{"formula": "baddeleyite (zirconia)", "case": "Cr_Zr center, charge +1, spin 1/2, about C1 symmetry, nucleus: Zr with 7 O at 2.06 to 2.31 Å, 3.33 Å from the atom with the most spin", "xc": "r2SCAN on HSE06 geometries", "remark": "hardly checked against measurements for such a metal; the isotropic part lacks core polarization; in a test radical the isotropic part was over 25% off the all-electron value", "⁹¹Zr dipolar hyperfine term T (A∥ = a_iso + 2T) [MHz]": -1.02}